{"compound": "La8Cu2Zn", "space_group": "C2/m", "method": "r²SCAN", "nearest neighbours (La–Cu) [Å]": 2.84, "nearest neighbours (La–Zn) [Å]": 3.19}
{"compound": "Y₃PdGe₂", "space_group": "Pnma", "method": "r²SCAN", "field gradient Vzz (Pd) [×10²¹ V/m²]": 18.6, "field gradient's asymmetry (Pd)": 0.17, "quadrupole coupling size (Pd) [MHz]": 296, "highest NQR line (Pd) [MHz]": 88.5}
{"compound": "TiNiRhSn", "space_group": "I-4m2", "method": "r²SCAN", "magnetisation [T]": 0.20, "spin polarisation at Fermi level [%]": -27}
{"compound": "SiP2S6", "space_group": "R3", "method": "r2SCAN+rVV10", "distance to the next valence band [eV]": 0.19}